Task: estimate the r2SCAN+rVV10, for the best-conducting or the mean polarisation result for Tl2Nb3S6 [R32, No. 155].
Answer: photon energy for an interband contribution of 1 to the imaginary permittivity (light polarized along the best-conducting direction or polarization-averaged) 0.51 eV and Epl of the lowest plasmon mode (best-conducting or average polarization) 0.70 eV

Task: estimate the r2SCAN+rVV10, for the best-conducting or the mean polarisation result for BaHfAs2 [P63/mmc].
Answer: photon energy for an interband contribution of 1 to the imaginary permittivity (light polarized along the best-conducting direction or polarization-averaged) 0.60 eV and Epl of the lowest plasmon mode (best-conducting or average polarization) 0.50 eV